{"compound": "bare MgO(100) surface", "system": "surface O atom (bonded to 5 Mg, and to C of the adsorbate; 0.3 Å above the adsorbate-free surface's top heavy atom) beside intact adsorbed HCOOH, coverage 0.71 per nm²", "method": "r2SCAN+rVV10", "remark": "at best metastable, as a reacted form is lower", "d_min(O–Mg) [Å]": 2.12, "distance from O to its farthest bonded Mg neighbor [Å]": 2.46, "distance from surface O to the bonded C atom of the adsorbate [Å]": 1.49}